Relaxed structures from a DFT study of these cases:
- a 2-atom Nb cluster on bare RuO2(110)
- a single Nb adatom on bare RuO2(110)
- a 3-atom Nb cluster on bare RuO2(110)

They can include metastable forms and reference structures, such as a clean host or a free molecule. Learned potentials proposed many of the starting structures, and made any amorphous part.

A slab (NbO72Ru36, net moment 3 μB), relaxed in PBEsol with the first 36 atoms held:
109
Lattice="11.253 0 0 -4.1649 10.4539 0 0 0 27.3" pbc="T T F"
O 0 0 2
O 8.684 1.742 2
O 6.114 3.484 2
O 3.544 5.227 2
O 0.975 6.969 2
O -1.595 8.711 2
O 2.367 0.725 3.229
Ru 4.342 0.871 3.229
Ru 9.968 0.871 3.229
O 6.316 1.017 3.229
O -0.202 2.467 3.229
Ru 1.772 2.613 3.229
Ru 7.399 2.613 3.229
O 3.747 2.759 3.229
O 8.481 4.21 3.229
Ru -0.797 4.356 3.229
Ru 4.829 4.356 3.229
O 1.177 4.502 3.229
O 5.912 5.952 3.229
Ru 2.259 6.098 3.229
Ru 7.886 6.098 3.229
O -1.393 6.244 3.229
O 3.342 7.694 3.229
Ru -0.31 7.84 3.229
Ru 5.316 7.84 3.229
O 7.291 7.986 3.229
O 0.772 9.437 3.229
Ru -2.88 9.582 3.229
Ru 2.747 9.582 3.229
O 4.721 9.728 3.229
O 0 0 4.457
O 8.684 1.742 4.457
O 6.114 3.484 4.457
O 3.544 5.227 4.457
O 0.975 6.969 4.457
O -1.595 8.711 4.457
O 4.349 0.879 5.113
O 1.777 2.623 5.112
O -0.791 4.367 5.113
O 7.927 6.133 5.095
O 5.333 7.891 5.096
O 2.755 9.593 5.113
Ru 6.695 7.107 6.241
Ru 5.631 0.004 6.324
Ru 3.063 1.751 6.324
Ru 0.489 3.49 6.324
Ru 9.167 5.215 6.325
O 5.543 5.409 6.25
Ru 4.022 8.703 6.325
Ru 0.007 0.032 6.399
O 1.981 0.154 6.369
O 6.707 1.608 6.403
Ru 8.679 1.742 6.417
O -0.607 1.895 6.38
O 4.151 3.356 6.367
Ru 6.117 3.459 6.356
O 8.077 3.614 6.369
O 1.581 5.083 6.402
Ru 3.52 5.22 6.356
O -1 6.834 6.4
Ru 0.976 6.965 6.416
O 2.938 7.099 6.367
O 7.738 8.645 6.372
Ru -1.568 8.73 6.399
O 0.39 8.848 6.38
O 5.124 10.312 6.399
O 4.348 0.879 7.541
O 1.778 2.622 7.541
O -0.808 4.354 7.54
O 2.749 9.572 7.54
O 7.832 6.056 7.592
O 5.298 7.774 7.593
Ru 5.743 5.706 8.18
O 0.004 0.008 8.322
O -1.588 8.717 8.322
O 8.671 1.768 8.359
O 6.072 3.696 8.441
O 3.754 5.268 8.439
O 1.003 6.967 8.359
Ru 4.335 0.82 9.405
Ru 1.729 2.587 9.406
Ru -0.798 4.348 9.409
Ru 2.74 9.579 9.409
O 2.372 0.731 9.541
O -0.203 2.483 9.537
O 0.788 9.441 9.538
Ru 9.979 0.858 9.611
O 6.29 1.015 9.561
O 1.186 4.475 9.56
Ru 7.909 6.109 9.553
O -1.429 6.219 9.566
Ru -0.326 7.844 9.611
Ru 5.319 7.866 9.553
O 7.281 7.971 9.615
Ru -2.888 9.57 9.624
O 4.712 9.686 9.566
Ru 7.413 2.612 9.68
O 3.689 2.674 9.689
O 8.508 4.226 9.666
Ru 2.254 6.11 9.679
O 3.348 7.726 9.666
Nb 4.737 4.214 10.191
O 5.947 6.003 10.185
O 0.013 0.007 10.72
O 8.696 1.712 10.696
O 0.943 6.969 10.695
O -1.592 8.726 10.721
O 6.1 3.345 11.064
O 3.422 5.161 11.06

A slab (NbO72Ru36, net moment 5.5 μB), relaxed in PBEsol with the first 36 atoms held:
109
Lattice="11.253 0 0 -4.1649 10.4539 0 0 0 27.3" pbc="T T F"
O 0 0 2
O 8.684 1.742 2
O 6.114 3.484 2
O 3.544 5.227 2
O 0.975 6.969 2
O -1.595 8.711 2
O 2.367 0.725 3.229
Ru 4.342 0.871 3.229
Ru 9.968 0.871 3.229
O 6.316 1.017 3.229
O -0.202 2.467 3.229
Ru 1.772 2.613 3.229
Ru 7.399 2.613 3.229
O 3.747 2.759 3.229
O 8.481 4.21 3.229
Ru -0.797 4.356 3.229
Ru 4.829 4.356 3.229
O 1.177 4.502 3.229
O 5.912 5.952 3.229
Ru 2.259 6.098 3.229
Ru 7.886 6.098 3.229
O -1.393 6.244 3.229
O 3.342 7.694 3.229
Ru -0.31 7.84 3.229
Ru 5.316 7.84 3.229
O 7.291 7.986 3.229
O 0.772 9.437 3.229
Ru -2.88 9.582 3.229
Ru 2.747 9.582 3.229
O 4.721 9.728 3.229
O 0 0 4.457
O 8.684 1.742 4.457
O 6.114 3.484 4.457
O 3.544 5.227 4.457
O 0.975 6.969 4.457
O -1.595 8.711 4.457
O 4.35 0.88 5.111
O 1.778 2.625 5.111
O -0.79 4.369 5.112
O 7.926 6.129 5.094
O 5.331 7.888 5.094
O 2.756 9.593 5.112
O 5.544 5.41 6.246
Ru 6.694 7.106 6.24
Ru 5.633 0.005 6.323
Ru 3.063 1.751 6.321
Ru 0.49 3.491 6.323
Ru 9.168 5.216 6.323
Ru 4.022 8.704 6.323
Ru 0.008 0.031 6.399
O 1.981 0.155 6.371
O 6.708 1.61 6.404
Ru 8.679 1.743 6.419
O -0.607 1.895 6.385
O 4.151 3.356 6.367
Ru 6.116 3.461 6.359
O 8.076 3.615 6.369
O 1.583 5.085 6.404
Ru 3.522 5.22 6.359
O -0.998 6.836 6.398
Ru 0.978 6.965 6.419
O 2.939 7.098 6.368
O 7.737 8.645 6.37
Ru -1.569 8.73 6.399
O 0.39 8.848 6.383
O 5.125 10.314 6.4
O 4.348 0.878 7.538
O 1.777 2.622 7.538
O -0.806 4.355 7.537
O 2.75 9.574 7.537
O 7.834 6.058 7.588
O 5.298 7.776 7.588
Ru 5.739 5.7 8.178
O 0.003 0.003 8.323
O -1.593 8.715 8.323
O 8.67 1.764 8.361
O 6.07 3.69 8.44
O 3.749 5.263 8.438
O 1 6.964 8.361
Ru 4.331 0.819 9.403
Ru 1.728 2.584 9.403
Ru -0.801 4.346 9.407
Ru 2.739 9.576 9.407
O 2.369 0.727 9.534
O 6.288 1.011 9.549
O -0.203 2.481 9.53
O 1.182 4.473 9.549
Ru 7.906 6.109 9.547
Ru 5.319 7.864 9.548
O 0.785 9.44 9.531
Ru 9.978 0.86 9.608
O -1.43 6.218 9.554
Ru -0.324 7.845 9.607
O 7.28 7.97 9.615
Ru -2.888 9.569 9.628
O 4.711 9.684 9.554
Ru 7.409 2.611 9.678
O 3.688 2.672 9.69
O 8.508 4.223 9.655
Ru 2.254 6.106 9.678
O 3.344 7.725 9.656
Nb 4.736 4.215 10.188
O 5.946 6.002 10.18
O 0.01 0.002 10.718
O 8.693 1.709 10.691
O 0.941 6.965 10.69
O -1.596 8.721 10.718
O 6.097 3.345 11.062
O 3.423 5.159 11.059

A slab (NbO72Ru36, net moment 7 μB), relaxed in r2SCAN+rVV10 with the first 36 atoms held:
109
Lattice="11.253 0 0 -4.1649 10.4539 0 0 0 27.3" pbc="T T F"
O 0 0 2
O 8.684 1.742 2
O 6.114 3.484 2
O 3.544 5.227 2
O 0.975 6.969 2
O -1.595 8.711 2
O 2.367 0.725 3.229
Ru 4.342 0.871 3.229
Ru 9.968 0.871 3.229
O 6.316 1.017 3.229
O -0.202 2.467 3.229
Ru 1.772 2.613 3.229
Ru 7.399 2.613 3.229
O 3.747 2.759 3.229
O 8.481 4.21 3.229
Ru -0.797 4.356 3.229
Ru 4.829 4.356 3.229
O 1.177 4.502 3.229
O 5.912 5.952 3.229
Ru 2.259 6.098 3.229
Ru 7.886 6.098 3.229
O -1.393 6.244 3.229
O 3.342 7.694 3.229
Ru -0.31 7.84 3.229
Ru 5.316 7.84 3.229
O 7.291 7.986 3.229
O 0.772 9.437 3.229
Ru -2.88 9.582 3.229
Ru 2.747 9.582 3.229
O 4.721 9.728 3.229
O 0 0 4.457
O 8.684 1.742 4.457
O 6.114 3.484 4.457
O 3.544 5.227 4.457
O 0.975 6.969 4.457
O -1.595 8.711 4.457
O 4.353 0.881 5.105
O 1.778 2.627 5.105
O -0.797 4.379 5.111
O 7.922 6.133 5.093
O 5.336 7.887 5.093
O 2.768 9.591 5.111
Ru 6.698 7.111 6.249
Ru 5.639 0.004 6.336
Ru 3.066 1.754 6.329
Ru 0.487 3.497 6.336
Ru 9.164 5.227 6.344
O 5.541 5.406 6.266
Ru 4.035 8.706 6.344
Ru 0.013 0.037 6.418
O 1.991 0.17 6.369
O 6.709 1.602 6.42
Ru 8.689 1.747 6.437
O -0.595 1.906 6.383
O 4.144 3.345 6.38
Ru 6.12 3.455 6.368
O 8.086 3.628 6.378
O 1.575 5.082 6.42
Ru 3.515 5.221 6.368
O -1.006 6.835 6.419
Ru 0.977 6.976 6.437
O 2.948 7.112 6.378
O 7.736 8.643 6.381
Ru -1.565 8.738 6.418
O 0.396 8.864 6.383
O 5.127 10.306 6.419
O 4.352 0.884 7.57
O 1.781 2.627 7.57
O -0.807 4.363 7.577
O 2.757 9.576 7.577
O 7.825 6.065 7.653
O 5.308 7.771 7.654
Ru 5.762 5.732 8.191
O 0.03 0.029 8.342
O -1.579 8.75 8.342
O 8.7 1.792 8.379
O 6.081 3.728 8.441
O 3.782 5.287 8.44
O 1.015 7.003 8.379
Ru 4.354 0.855 9.423
Ru 1.753 2.619 9.423
Ru -0.776 4.382 9.432
Ru 2.763 9.612 9.432
O 2.389 0.757 9.613
O 6.321 1.052 9.57
O -0.176 2.512 9.634
O 1.208 4.519 9.57
Ru 7.934 6.145 9.6
O -1.401 6.258 9.614
Ru 5.342 7.903 9.601
O 7.302 8.003 9.648
O 0.805 9.477 9.634
O 4.737 9.727 9.615
Ru 10.002 0.88 9.668
Ru 7.443 2.642 9.692
O 3.718 2.717 9.699
O 8.53 4.241 9.723
Ru 2.27 6.149 9.692
O 3.353 7.751 9.724
Ru -0.314 7.875 9.667
Ru -2.865 9.604 9.675
Nb 4.761 4.252 10.213
O 5.957 6.018 10.211
O 0.026 0.003 10.801
O 8.707 1.702 10.767
O 0.929 6.975 10.766
O -1.602 8.736 10.801
O 6.109 3.371 11.088
O 3.443 5.18 11.086

A slab (NbO72Ru36, net moment 7.1 μB), relaxed in RPBE with the first 36 atoms held:
109
Lattice="11.253 0 0 -4.1649 10.4539 0 0 0 27.3" pbc="T T F"
O 0 0 2
O 8.684 1.742 2
O 6.114 3.484 2
O 3.544 5.227 2
O 0.975 6.969 2
O -1.595 8.711 2
O 2.367 0.725 3.229
Ru 4.342 0.871 3.229
Ru 9.968 0.871 3.229
O 6.316 1.017 3.229
O -0.202 2.467 3.229
Ru 1.772 2.613 3.229
Ru 7.399 2.613 3.229
O 3.747 2.759 3.229
O 8.481 4.21 3.229
Ru -0.797 4.356 3.229
Ru 4.829 4.356 3.229
O 1.177 4.502 3.229
O 5.912 5.952 3.229
Ru 2.259 6.098 3.229
Ru 7.886 6.098 3.229
O -1.393 6.244 3.229
O 3.342 7.694 3.229
Ru -0.31 7.84 3.229
Ru 5.316 7.84 3.229
O 7.291 7.986 3.229
O 0.772 9.437 3.229
Ru -2.88 9.582 3.229
Ru 2.747 9.582 3.229
O 4.721 9.728 3.229
O 0 0 4.457
O 8.684 1.742 4.457
O 6.114 3.484 4.457
O 3.544 5.227 4.457
O 0.975 6.969 4.457
O -1.595 8.711 4.457
O 7.917 6.122 5.132
O 5.328 7.878 5.132
O 4.349 0.875 5.15
O 1.774 2.622 5.15
O -0.794 4.367 5.152
O 2.756 9.59 5.152
Ru 6.688 7.097 6.312
Ru 5.632 0 6.402
O 1.981 0.155 6.442
Ru 3.062 1.749 6.397
O 4.149 3.352 6.432
Ru 0.486 3.49 6.402
Ru 6.116 3.454 6.419
O 8.077 3.615 6.439
Ru 3.515 5.217 6.419
Ru 9.164 5.213 6.404
O 5.542 5.407 6.36
O 2.939 7.099 6.439
O 7.731 8.636 6.436
Ru 4.021 8.7 6.404
Ru 0.005 0.027 6.479
O 6.708 1.6 6.468
Ru 8.677 1.74 6.506
O -0.607 1.895 6.459
O 1.574 5.081 6.468
O -1.006 6.83 6.479
Ru 0.975 6.962 6.506
Ru -1.571 8.726 6.479
O 0.39 8.849 6.459
O 5.122 10.304 6.479
O 4.352 0.885 7.662
O 1.782 2.628 7.662
O -0.811 4.357 7.665
O 7.823 6.051 7.734
O 5.296 7.764 7.734
O 2.753 9.57 7.665
Ru 5.732 5.689 8.319
O 0.006 0.002 8.448
O -1.595 8.717 8.448
O 8.669 1.772 8.496
O 1.008 6.967 8.496
O 6.071 3.682 8.585
O 3.742 5.262 8.582
Ru 4.34 0.84 9.554
Ru 1.745 2.6 9.554
Ru -0.793 4.355 9.567
Ru 2.745 9.586 9.567
O 2.378 0.741 9.712
O 6.296 1.028 9.723
O -0.19 2.487 9.707
O 1.195 4.486 9.722
Ru 7.912 6.113 9.724
O -1.422 6.229 9.744
Ru 5.321 7.87 9.724
O 0.786 9.454 9.707
O 4.718 9.695 9.744
Ru 9.989 0.869 9.791
Ru -0.319 7.859 9.791
O 7.286 7.978 9.803
Ru -2.88 9.582 9.815
Ru 7.413 2.618 9.872
O 3.709 2.704 9.889
O 8.512 4.225 9.861
Ru 2.26 6.112 9.872
O 3.345 7.729 9.861
O 5.943 5.998 10.381
Nb 4.754 4.24 10.455
O 0.02 0.007 10.94
O 8.699 1.7 10.919
O 0.93 6.967 10.918
O -1.595 8.732 10.94
O 6.093 3.346 11.35
O 3.426 5.155 11.346

A slab (Nb2O72Ru36, net moment 1.8 μB), relaxed in PBEsol with the first 36 atoms held:
110
Lattice="11.253 0 0 -4.1649 10.4539 0 0 0 27.3" pbc="T T F"
O 0 0 2
O 8.684 1.742 2
O 6.114 3.484 2
O 3.544 5.227 2
O 0.975 6.969 2
O -1.595 8.711 2
O 2.367 0.725 3.229
Ru 4.342 0.871 3.229
Ru 9.968 0.871 3.229
O 6.316 1.017 3.229
O -0.202 2.467 3.229
Ru 1.772 2.613 3.229
Ru 7.399 2.613 3.229
O 3.747 2.759 3.229
O 8.481 4.21 3.229
Ru -0.797 4.356 3.229
Ru 4.829 4.356 3.229
O 1.177 4.502 3.229
O 5.912 5.952 3.229
Ru 2.259 6.098 3.229
Ru 7.886 6.098 3.229
O -1.393 6.244 3.229
O 3.342 7.694 3.229
Ru -0.31 7.84 3.229
Ru 5.316 7.84 3.229
O 7.291 7.986 3.229
O 0.772 9.437 3.229
Ru -2.88 9.582 3.229
Ru 2.747 9.582 3.229
O 4.721 9.728 3.229
O 0 0 4.457
O 8.684 1.742 4.457
O 6.114 3.484 4.457
O 3.544 5.227 4.457
O 0.975 6.969 4.457
O -1.595 8.711 4.457
O 4.352 0.871 5.117
O 1.769 2.644 5.106
O -0.814 4.339 5.112
O 7.886 6.089 5.114
O 5.321 7.843 5.122
O 2.765 9.579 5.122
O 2.046 0.126 6.259
O 6.645 1.605 6.339
Ru 8.585 1.79 6.346
Ru 3.1 1.85 6.289
Ru 0.49 3.526 6.338
O 8.044 3.652 6.349
O 1.582 5.096 6.339
Ru 9.166 5.223 6.332
Ru 6.598 6.944 6.335
O 7.742 8.499 6.335
Ru -4.078 10.341 6.31
Ru 1.459 10.413 6.336
O 4.164 3.392 6.37
Ru 6.099 3.493 6.409
Ru 3.549 5.241 6.37
O 5.511 5.365 6.386
O -0.973 6.79 6.397
Ru 0.994 6.945 6.418
O 2.945 7.099 6.37
Ru -1.549 8.628 6.382
Ru 4.021 8.678 6.355
O 0.402 8.81 6.408
O -0.586 1.861 6.511
O 5.129 10.296 6.509
O 1.803 2.748 7.523
O 4.314 0.773 7.646
O -0.816 4.332 7.554
O 7.894 6.092 7.573
O 5.352 7.852 7.571
O 2.756 9.573 7.568
Ru 2.41 0.235 8.205
Ru 10.045 0.817 8.17
O 8.408 1.859 8.311
O 3.526 5.184 8.276
O 6.07 3.456 8.378
O 1.011 6.877 8.376
O -1.576 8.648 8.503
O -3.681 10.188 8.498
Ru 1.8 2.469 9.441
Ru -0.823 4.271 9.425
Ru 7.863 6.011 9.444
Ru 5.285 7.762 9.438
Ru 2.781 9.521 9.447
O -0.358 2.172 9.523
O 5.875 5.916 9.547
O 4.925 9.946 9.525
Ru 4.412 0.806 9.619
O 3.723 2.679 9.621
O 8.47 4.189 9.585
O 1.157 4.305 9.603
Ru 4.718 4.346 9.646
O -1.392 6.142 9.602
O 3.379 7.644 9.579
O 6.308 0.937 9.68
Ru 7.296 2.633 9.683
Ru 2.344 5.918 9.654
Ru -0.196 7.695 9.687
O 0.859 9.347 9.691
O 7.212 7.861 9.942
O 2.408 0.687 10.207
Nb -2.834 9.3 10.277
Nb 9.931 0.858 10.664
O 6.025 3.497 10.741
O 1.069 6.782 10.707
O 3.54 5.154 10.936
O -1.464 8.474 11.101
O 8.528 1.809 11.265
O 7.142 10.246 11.456

A slab (Nb2O72Ru36, net moment 3.3 μB), relaxed in PBEsol with the first 36 atoms held:
110
Lattice="11.253 0 0 -4.1649 10.4539 0 0 0 27.3" pbc="T T F"
O 0 0 2
O 8.684 1.742 2
O 6.114 3.484 2
O 3.544 5.227 2
O 0.975 6.969 2
O -1.595 8.711 2
O 2.367 0.725 3.229
Ru 4.342 0.871 3.229
Ru 9.968 0.871 3.229
O 6.316 1.017 3.229
O -0.202 2.467 3.229
Ru 1.772 2.613 3.229
Ru 7.399 2.613 3.229
O 3.747 2.759 3.229
O 8.481 4.21 3.229
Ru -0.797 4.356 3.229
Ru 4.829 4.356 3.229
O 1.177 4.502 3.229
O 5.912 5.952 3.229
Ru 2.259 6.098 3.229
Ru 7.886 6.098 3.229
O -1.393 6.244 3.229
O 3.342 7.694 3.229
Ru -0.31 7.84 3.229
Ru 5.316 7.84 3.229
O 7.291 7.986 3.229
O 0.772 9.437 3.229
Ru -2.88 9.582 3.229
Ru 2.747 9.582 3.229
O 4.721 9.728 3.229
O 0 0 4.457
O 8.684 1.742 4.457
O 6.114 3.484 4.457
O 3.544 5.227 4.457
O 0.975 6.969 4.457
O -1.595 8.711 4.457
O 4.353 0.87 5.115
O 1.768 2.646 5.104
O -0.811 4.342 5.112
O 7.888 6.09 5.114
O 5.322 7.846 5.12
O 2.767 9.579 5.121
O 2.046 0.128 6.252
O 6.646 1.608 6.342
Ru 8.586 1.791 6.349
Ru 3.101 1.851 6.286
Ru 0.49 3.526 6.336
O 8.043 3.652 6.35
O 1.582 5.098 6.34
Ru 9.166 5.223 6.332
Ru 6.598 6.944 6.333
O 7.743 8.501 6.337
Ru -4.077 10.343 6.31
Ru 1.459 10.414 6.334
O 4.163 3.393 6.368
Ru 6.097 3.495 6.411
Ru 3.548 5.242 6.37
O 5.511 5.367 6.385
O -0.972 6.793 6.398
Ru 0.994 6.946 6.423
O 2.944 7.1 6.368
Ru -1.549 8.631 6.386
Ru 4.022 8.679 6.352
O 0.401 8.809 6.407
O -0.585 1.862 6.505
O 5.131 10.296 6.505
O 1.8 2.739 7.523
O 4.312 0.774 7.638
O -0.815 4.333 7.552
O 7.893 6.091 7.569
O 5.351 7.852 7.568
O 2.756 9.575 7.564
Ru 2.403 0.236 8.199
Ru 10.044 0.821 8.163
O 8.409 1.865 8.314
O 3.524 5.188 8.274
O 6.066 3.461 8.378
O 1.012 6.881 8.377
O -1.579 8.654 8.505
O -3.687 10.19 8.506
Ru 1.798 2.476 9.443
Ru -0.823 4.274 9.424
Ru 7.861 6.013 9.44
Ru 5.285 7.763 9.433
Ru 2.78 9.524 9.444
O -0.36 2.178 9.521
O 5.874 5.916 9.539
O 4.923 9.95 9.524
Ru 4.41 0.811 9.608
O 3.724 2.685 9.612
O 8.471 4.194 9.577
O 1.158 4.309 9.595
Ru 4.714 4.351 9.646
O -1.393 6.149 9.594
O 3.381 7.648 9.574
O 6.305 0.941 9.668
Ru 7.293 2.64 9.68
Ru 2.349 5.922 9.654
Ru -0.195 7.698 9.687
O 0.857 9.35 9.685
O 7.214 7.863 9.943
O 2.408 0.687 10.197
Nb -2.842 9.306 10.283
Nb 9.926 0.865 10.66
O 6.023 3.502 10.741
O 1.072 6.784 10.705
O 3.539 5.155 10.942
O -1.467 8.48 11.099
O 8.525 1.815 11.262
O 7.138 10.255 11.459

A slab (Nb2O72Ru36, net moment 6.9 μB), relaxed in r2SCAN+rVV10 with the first 36 atoms held:
110
Lattice="11.253 0 0 -4.1649 10.4539 0 0 0 27.3" pbc="T T F"
O 0 0 2
O 8.684 1.742 2
O 6.114 3.484 2
O 3.544 5.227 2
O 0.975 6.969 2
O -1.595 8.711 2
O 2.367 0.725 3.229
Ru 4.342 0.871 3.229
Ru 9.968 0.871 3.229
O 6.316 1.017 3.229
O -0.202 2.467 3.229
Ru 1.772 2.613 3.229
Ru 7.399 2.613 3.229
O 3.747 2.759 3.229
O 8.481 4.21 3.229
Ru -0.797 4.356 3.229
Ru 4.829 4.356 3.229
O 1.177 4.502 3.229
O 5.912 5.952 3.229
Ru 2.259 6.098 3.229
Ru 7.886 6.098 3.229
O -1.393 6.244 3.229
O 3.342 7.694 3.229
Ru -0.31 7.84 3.229
Ru 5.316 7.84 3.229
O 7.291 7.986 3.229
O 0.772 9.437 3.229
Ru -2.88 9.582 3.229
Ru 2.747 9.582 3.229
O 4.721 9.728 3.229
O 0 0 4.457
O 8.684 1.742 4.457
O 6.114 3.484 4.457
O 3.544 5.227 4.457
O 0.975 6.969 4.457
O -1.595 8.711 4.457
O 4.368 0.892 5.095
O 1.78 2.644 5.102
O -0.781 4.345 5.117
O 7.891 6.099 5.109
O 5.317 7.854 5.117
O 2.756 9.589 5.122
O 2.053 0.136 6.284
Ru 3.151 1.867 6.26
O 8.053 3.675 6.329
Ru -2.067 5.23 6.338
Ru 6.599 6.96 6.341
O 7.737 8.51 6.341
Ru -4.09 10.354 6.313
O 6.637 1.623 6.353
Ru 8.581 1.806 6.358
O 4.168 3.41 6.393
Ru 0.513 3.499 6.362
Ru 6.105 3.518 6.43
O 1.587 5.077 6.404
Ru 3.549 5.257 6.416
O 5.517 5.396 6.399
O -0.978 6.798 6.422
Ru 0.991 6.957 6.436
O 2.95 7.118 6.388
Ru -1.553 8.645 6.377
Ru 4.016 8.692 6.367
O 0.397 8.834 6.406
Ru 1.452 10.434 6.356
O -0.594 1.872 6.488
O 5.12 10.307 6.521
O -0.809 4.318 7.581
O 7.898 6.103 7.587
O 5.353 7.875 7.602
O 2.75 9.604 7.601
O 4.306 0.827 7.69
O 1.755 2.508 7.655
Ru 2.302 0.413 8.22
Ru 10.026 0.875 8.161
O 8.408 1.926 8.318
O 3.55 5.233 8.342
O 6.086 3.508 8.398
O 1.025 6.966 8.377
O -1.603 8.859 8.511
O -3.741 10.268 8.507
Ru -0.815 4.354 9.451
Ru 7.888 6.078 9.45
Ru 5.311 7.833 9.471
Ru 2.769 9.619 9.47
O 4.917 10.007 9.53
O -0.393 2.227 9.556
Ru 1.777 2.593 9.605
O 1.144 4.417 9.629
O 5.909 5.978 9.602
O -1.37 6.239 9.575
Ru 4.389 0.885 9.654
O 6.313 1.032 9.738
O 3.731 2.749 9.722
Ru 7.312 2.684 9.722
O 8.47 4.244 9.698
Ru 4.792 4.38 9.702
Ru 2.291 6.079 9.694
O 3.382 7.748 9.668
Ru -0.209 7.804 9.691
O 0.838 9.436 9.716
O 7.254 7.936 9.923
O 2.37 0.73 10.287
Nb -2.785 9.361 10.329
Nb 9.926 0.904 10.679
O 1.044 6.867 10.825
O 6.032 3.564 10.857
O 3.534 5.236 10.852
O -1.475 8.514 11.201
O 8.54 1.825 11.334
O 7.127 10.272 11.471

A slab (Nb2O72Ru36, net moment 3.7 μB), relaxed in RPBE with the first 36 atoms held:
110
Lattice="11.253 0 0 -4.1649 10.4539 0 0 0 27.3" pbc="T T F"
O 0 0 2
O 8.684 1.742 2
O 6.114 3.484 2
O 3.544 5.227 2
O 0.975 6.969 2
O -1.595 8.711 2
O 2.367 0.725 3.229
Ru 4.342 0.871 3.229
Ru 9.968 0.871 3.229
O 6.316 1.017 3.229
O -0.202 2.467 3.229
Ru 1.772 2.613 3.229
Ru 7.399 2.613 3.229
O 3.747 2.759 3.229
O 8.481 4.21 3.229
Ru -0.797 4.356 3.229
Ru 4.829 4.356 3.229
O 1.177 4.502 3.229
O 5.912 5.952 3.229
Ru 2.259 6.098 3.229
Ru 7.886 6.098 3.229
O -1.393 6.244 3.229
O 3.342 7.694 3.229
Ru -0.31 7.84 3.229
Ru 5.316 7.84 3.229
O 7.291 7.986 3.229
O 0.772 9.437 3.229
Ru -2.88 9.582 3.229
Ru 2.747 9.582 3.229
O 4.721 9.728 3.229
O 0 0 4.457
O 8.684 1.742 4.457
O 6.114 3.484 4.457
O 3.544 5.227 4.457
O 0.975 6.969 4.457
O -1.595 8.711 4.457
O 4.348 0.865 5.15
O 1.763 2.627 5.149
O -0.804 4.338 5.158
O 7.899 6.104 5.16
O 5.324 7.85 5.164
O 2.761 9.588 5.163
O 2.046 0.119 6.363
O 6.64 1.612 6.412
Ru 3.112 1.834 6.36
Ru 8.586 1.797 6.408
O 4.159 3.385 6.434
Ru 0.494 3.515 6.429
O 8.047 3.665 6.405
O 1.583 5.086 6.434
Ru -2.08 5.226 6.425
Ru 3.55 5.242 6.431
O 5.518 5.376 6.443
Ru 6.606 6.958 6.418
O 2.947 7.109 6.443
O 7.742 8.51 6.385
Ru -1.551 8.632 6.387
Ru 4.017 8.686 6.436
Ru -4.097 10.357 6.368
Ru 1.458 10.421 6.422
Ru 6.099 3.501 6.48
O -0.969 6.789 6.487
Ru 0.997 6.947 6.533
O 0.398 8.818 6.488
O -0.594 1.871 6.578
O 5.122 10.302 6.587
O 1.777 2.659 7.683
O -0.805 4.346 7.688
O 7.901 6.097 7.705
O 5.336 7.857 7.691
O 2.763 9.592 7.699
O 4.316 0.789 7.787
Ru 2.34 0.281 8.341
Ru 10.048 0.847 8.293
O 8.426 1.92 8.429
O 3.546 5.204 8.378
O 6.057 3.49 8.501
O 1.058 6.926 8.553
O -3.743 10.17 8.604
O -1.633 8.745 8.851
Ru -0.813 4.343 9.586
Ru 7.851 6.153 9.644
Ru 5.448 7.795 9.595
Ru 2.833 9.572 9.61
O -0.36 2.208 9.693
Ru 1.783 2.494 9.661
O 5.886 5.938 9.712
O 4.972 9.969 9.694
Ru 4.411 0.826 9.783
O 3.711 2.711 9.834
Ru 7.308 2.711 9.822
O 1.187 4.339 9.795
O 8.47 4.3 9.762
Ru 4.705 4.386 9.832
Ru 2.445 5.959 9.838
O -1.352 6.224 9.803
O 3.511 7.721 9.764
O 6.325 0.998 9.854
O 0.903 9.379 9.903
Ru -0.119 7.723 9.964
O 2.409 0.615 10.377
Nb -2.678 9.124 10.62
O 7.15 7.799 10.743
Nb 10.021 0.85 10.872
O 6.041 3.536 10.947
O 1.171 6.792 10.978
O 3.592 5.185 11.199
O 8.66 1.79 11.57
O -1.36 8.458 11.631
O -3.994 10.321 11.693
